* LaRh3In4 (Im-3m, #229): SevenNet-l3i5 (machine-learned potential) energy of formation -0.12 eV per atom
* Ti2Pt (I4/mmm, #139): MS-PBEl (remark: doubtful: it includes the strain energy of another functional's geometry) energy of formation -0.77 eV per atom
* Sb2Si3S9 (P63/m): DFT (PBEsol) energy of formation -0.41 eV per atom
* Li2YLuF8 (I-4): WC energy of formation -3.87 eV per atom
* Sr2CuAsO (P21/m, #11): AM05 (remark: doubtful: it includes the strain energy of another functional's geometry) energy of formation -1.42 eV per atom
* Fe3RuP4 (C2): HSE06 hybrid DFT energy of formation 0.08 eV per atom
* Y2Ir6Al3B (P-6m2): DFT (PBEsol) energy of formation -0.69 eV per atom
* Sc3Pd2Cu (P-3m1, #164): DFT (PBEsol) energy of formation -0.69 eV per atom